Calculated properties

hydroxylated monoclinic HfO2(-111), with 2.3 terminal OH, 2.3 bridging OH and 2.3 H2O per nm², surface Hf atom (bonded to 6 O, and to Cl of the adsorbate; 2.0 Å below the adsorbate-free surface's top heavy atom) beside intact adsorbed HfCl4, coverage 0.76 per nm² / r2SCAN ΔSCF on r2SCAN+rVV10 geometries (remark: its lab check passed, but had no case like this; its calibration, in a metal, may not carry over; a bond of the surface opens; less sure for a transition metal in a compound) / E_B(Hf 4f7/2) (adsorbate-free surface E_vac = 0, calibrated to one experimental line): 21.20 eV
first transition state in the aqueous cleavage of the Si-H bond of Si(GeH3)3-H (a cluster model of SiGe) by F⁻ with NH4⁺, 3 further explicit waters, etchant at 1 mol/L, its parts already together, associative path; at this point: Si-F forms / B3LYP-D4/C-PCM / length of the Si–H bond to the leaving group: 1.539 Å / imaginary frequency magnitude: 80 cm^-1 / forming Si–F bond distance: 2.230 Å / angle between the forming bond and the leaving-group bond: 178 °
N(CH3)3 adsorbed on Al/Cu-terminated θ-CuAl2(101) / optB88-vdW//rev-vdW-DF2 (remark: the same calculation in rev-vdW-DF2 missed its lab check on binding energies) / Gibbs adsorption energy within the harmonic approximation at 200 °C and 10 Pa: 0.17 eV / Gibbs adsorption energy within the harmonic approximation at 300 °C and 10 Pa: 0.42 eV / Gibbs adsorption energy within the harmonic approximation at 400 °C and 10 Pa: 0.66 eV
FeCl2(10-14), reaction Fe* + pyridine(g) → Fe(py)* (py = pyridine) at a top Fe atom (originally bonded to 5 Cl), 1.50 nm² surface cell / r2SCAN+rVV10 (remark: not checked against measurements) / reaction energy of ligand uptake: -1.25 eV
zinc-blende Si0.5Ge0.5 in No. 216, B–vacancy defect pair (B_{Ge}–V_{Si}), an ordered alloy, charge +1, C3v symmetry, local vibrational mode: the 3rd highest of 4, in a phonon gap / r2SCAN / fraction of the mode's kinetic energy localized on the defect's B atom: 0.33 / maximum kinetic energy distribution (KED) fraction among the 3 silicon atoms 2.04 Å from the defect's boron: 0.15 / fraction of the mode's kinetic energy on a Si atom 2.04 Å from the defect's B atom (2nd largest fraction among 3 such atoms): 0.13 / 3rd highest kinetic energy distribution (KED) fraction among the 3 silicon atoms 2.04 Å from the defect's boron: 0.12 / normalized kinetic energy distribution (KED) weight of the Ge atom contributing most to the mode out of 3 nearby: 0.07 / mode kinetic energy fraction on the 2nd-largest contributor of 3 nearby Ge atoms: 0.06
amorphous InGaZnO4 with 6.9 OH per nm², band of the antisymmetric W-F stretch of F bonded to W (mixed with the Ga-O stretch of OH bonded to Ga and In; 2 modes per cell) at the reacting site after the step O-H* + O-WF5* → (O)2WF4* + HF (earlier: WF6 binds at O-H and loses F as HF), 1.2 nm² cell / r2SCAN+rVV10 (remark: such values missed their lab check in r2SCAN+rVV10; one small patch, and a learned potential made the glass; the product may have lower forms) / harmonic vibrational frequency of the band's lowest mode: 545 cm^-1 / upper end of the band's harmonic frequency range: 561 cm^-1
amorphous Si3N4 slab with 4.3 F/nm² and 4.3 NH/nm² on its surface, O atom (in O2; bonded to O, and to Si of the surface) of reacted O3 (split into O (on N) and O2 (on Si)), adsorbate coverage of 0.86 per nm² / PBEsol ΔSCF on r2SCAN+rVV10 geometries (remark: not checked against measurements; one small patch, and a learned potential made the glass; the surface is metastable, as it has a lower form; other products may be lower) / O 1s core-level shift with respect to O bound to another O in gaseous O3: -3.66 eV
α-cristobalite SiO2(101) with 4.9 single silanols per nm², then modified (added HCl: 1.2 per nm²), recoil ejection of H2O from the surface, kick along the outward normal to the group H2O as a whole, which has 1 O-Si bond to the surface and whose O lies 1.40 Å below the highest atom, 1.63 nm² cell at 0 K, one trajectory after a recoil of 7.274 eV / r2SCAN molecular dynamics (remark: may be off, as the trajectory didn't conserve energy well) / restoring force on H2O at 98.76 fs: 0.07 eV/Å / restoring force on H2O at 121.21 fs: 0.04 eV/Å
heavily doped AlAs (F-43m) with 3.12% substitution of As by Si ([Si] = 6.8×10²⁰ cm⁻³), neutral dopants in a periodic supercell, undoped r2SCAN lattice parameters, without SOC / LAK on r2SCAN geometries (remark: the same calculation in HSE06 missed its lab check; the mass is rough, as the band is strongly mixed) / hole optical mass: 0.574 m_0 / unscreened plasma frequency: 1.28 eV
gas-phase addition reaction Rh[MeC(NMe)2](CO)2 + PH3 → RhH[MeC(NMe)2](PH2)(CO)2, Me-amd: N,N'-dimethylacetamidinate / PW6B95-D3(BJ)//ωB97X-D3(BJ) (remark: the same calculation in ωB97M-V missed its lab check on transition metals' reaction enthalpies) / heat of reaction ΔH at 298 K: 19.4 kJ/mol
a-GaZnO (Ga:Zn = 2:1), Ga atom (bonded to 5 O at 1.86 to 2.09 Å), quenched sample no. 3, free of defects / r2SCAN (remark: such values missed their lab check; a learned potential made the glass) / ⁷¹Ga quadrupole coupling C_Q (eQV_zz/h): -11.0 MHz / asymmetry parameter of the nuclear quadrupole interaction: 0.84
argutite (germania), Y-on-Ge substitution, charge 0, spin 1/2, about Cs symmetry, nucleus: Y with 8 O at 2.05 to 3.02 Å, part of the defect, 2.3 Å from the atom with the most spin / HSE06 (remark: the isotropic part lacks core polarization) / ⁸⁹Y HFC principal value (smallest in magnitude): 4.03 MHz / intermediate-magnitude principal component of A(⁸⁹Y): 4.22 MHz / largest-magnitude principal value of the ⁸⁹Y hyperfine tensor: 4.86 MHz